Calculated properties

crystal  case  theory  remark  adsorption energy with surface reaction, referenced to the gas-phase molecule (exothermic negative) [eV]
H2O2 adsorbed on Si(111), with one CH3 on each top Si atom  coverage 0.87 per nm², reacted: split into OH2 (unbound) and O (on Si), 1 O-O and 1 O-H bonds opened and 1 O-H bond formed  RPBE-D3//r²SCAN+rVV10  not checked against measurements; other products may be lower  -3.83
GaMe3 adsorbed on W(110), with half a layer of O in threefold hollows (2×1)  coverage 0.88 per nm², reacted: split into GaC2H6 (on W) and CH3 (on W), 1 Ga-C bond opened  r²SCAN+rVV10  not checked against measurements; other products may be lower  -1.78
SiCl4(ads) on bare β-phase Si3N4(10-10)  coverage 0.76 per nm², reacted: split into SiCl2 (on N) and 2 × Cl (on Si), 2 Si-Cl bonds opened  ωB97M-V//r²SCAN+rVV10  not checked against measurements; other products may be lower  -6.96
SiI4 adsorbed on bare CoSi2(111), ending in a Si-Co-Si trilayer  coverage 0.91 per nm², reacted: split into SiI2 (on Co and Si) and 2 × I (on Co and Si), 2 I-Si bonds opened  r²SCAN+rVV10  not checked against measurements; other products may be lower  -3.36